DFT results

According to HSE06 on r2SCAN+rVV10 geometries, an isolated slab with 6 metal-atom layers built from bulk P21/c Hf0.5Zr0.5O2 in the (010) orientation (clean slab, biaxial strain ε = +3%, Hf planes alternating with Zr planes) (remark: not checked against measurements) has a magnitude of the difference between its faces' vacuum levels of 0.01 eV.

According to PBEsol on HSE06 geometries, a substitutional copper dopant in germanium-I (at the measured lattice, charge -2, spin 1/2, about Cs symmetry, nucleus: Ge with 1 Cu at 2.30 Å and 3 Ge at 2.43 to 2.47 Å, 3.73 Å from the atom with the most spin, mean of 2 alike) (remark: probably depends on the cell's size; sensitive to the k-mesh) has a net spin on the atom (in its Voronoi cell) of 0.034 electrons.

At the rev-vdW-DF2 level, the band of the symmetric Si-C stretch of CH3 bonded to Si (one mode per cell) at the reacting site after the step SiMe3(NMe2) → SiMe3* + NMe2* on bare Cu(100) (1.0 nm² cell) (remark: such values missed their lab check in r2SCAN+rVV10; the product may have lower forms) shows a harmonic wavenumber of 585 cm-1.

At the r2SCAN+rVV10 level, polar orthorhombic (Pca21) HfO2 with La on 9.38% of the cation sites and V on 9.38% of the cation sites (stress-free, one quasi-random Hf26La3V3O64 cell) (remark: the polar phase is strongly distorted) shows a mean Bader charge of La of 2.15 e, a mean Bader charge of Hf of 2.73 e, a mean Bader charge of V of 2.34 e and a mean Bader charge of O of -1.32 e.

At the HSE06 level, iridium in an interstitial position in low quartz (silica) (charge +2, spin 1/2, about C1 symmetry, nucleus: O with 2 Si at 1.63 to 1.66 Å and 1 Ir at 2.47 Å, 2.47 Å from the atom with the most spin) shows an isotropic ¹⁷O hyperfine coupling a of -68.7 MHz, an axial ¹⁷O hyperfine coupling b (A∥ = a + 2b) of -10.6 MHz, a net spin on the atom (in its Voronoi cell) of 0.072 electrons, a net s spin on the atom (in its PAW sphere) of 0.008 electrons and a net p spin on the atom (in its PAW sphere) of 0.050 electrons.

According to rev-vdW-DF2//r2SCAN+rVV10, the reaction MoF6 → MoF5* + F* (dissociative adsorption) on bare Ta(110) (1.23 nm² cell) (remark: not checked against measurements; the path was followed in a higher electronic state) has an adsorption energy before reaction (negative if bound) of -3.05 eV.

At the r2SCAN+rVV10 level, the band of the antisymmetric Mo-O stretch of O bonded to Hf and Mo (the higher in wavenumber of 2 such; 2 modes per cell) at the reacting site after the step O-H* + O-MoO2Cl* → (O)2MoO2* + HCl (earlier: MoO2Cl2 binds at O-H and loses Cl as HCl) on hydroxylated m-HfO2(-111) (2.3 terminal OH and 2.3 μ-OH per nm²) (computational cell 1.3 nm² in area) (remark: such values missed their lab check in r2SCAN+rVV10; other bonds also changed, which the equation doesn't show; the product may have lower forms) shows a harmonic wavenumber of the band's lowest mode of 773 cm-1 and a harmonic wavenumber of the band's highest mode of 786 cm-1.

At the LDA level, wurtzite GaN co-doped with Ca (8.33% of cation sites) and Ti (8.33% of cation sites) ((0001) film, 0% biaxial strain, one Ga40Ca4Ti4N48 SQS) (remark: not checked against measurements) shows a longitudinal sound speed along c at open circuit of 7.49 km/s.

According to PBEsol, magnesium at the Σ9 (114)[1-10] symmetric tilt grain boundary in fcc iridium (solute coverage of one atom per 1.25 nm²) (remark: the same calculation in r2SCAN missed its lab check) has a segregation energy from a substitutional site in bulk Ir (negative if bound) (most stable site) of -0.79 eV.

According to HSE06 on r2SCAN geometries, an O atom (bonded to 4 In; 3.05 Å from the defect) at interstitial H (charge -1; as a hydroxyl; nearest metals Ga at 2.4 Å, In at 2.7 Å, In at 2.7 Å, In at 2.9 Å and In at 3.1 Å) in amorphous InGaZnO_x (In/Ga/Zn molar ratio 4/1/1) (remark: such values missed their lab check; a learned potential made the glass; metals trap two of the electrons, and in HSE06 such forms are almost never as stable as charge +1; includes a lasting rearrangement of the glass) has a quadrupole coupling C_Q of ¹⁷O of 3.35 MHz.

According to r2SCAN+rVV10, Au_2/1T-SnS2 (monolayer) (lowest-energy structure found, unreacted with the surface) (remark: this method missed its lab check) has an energy per atom relative to the bulk metal of 1.82 eV and a binding energy per atom against free atoms (positive if bound) of 2.00 eV.

At the HSE06 level, the complex formed by a fluorine-on-oxygen substitution and hydrogen in an interstitial position in zircon-type hafnium silicate (charge -1, spin 1/2, about C1 symmetry, nucleus: O with 1 Si at 1.65 Å and 2 Hf at 2.16 to 2.22 Å, 4.43 Å from the atom with the most spin) (remark: this charge is never the stable one; the sign means little, as η is near 1) shows a quadrupole coupling eQVzz/h of ¹⁷O of 3.35 MHz and a field-gradient asymmetry η of 0.92.